DFT results

| Crystal | Symmetry | System | Functional | Remark | Highest Γ-point phonon frequency [cm⁻¹] |
|---|---|---|---|---|---|
| calcium hydride (CaH₂) | Fm3̄m | at 4.5 gigapascals | PBEsol | without LO-TO splitting | 1013 |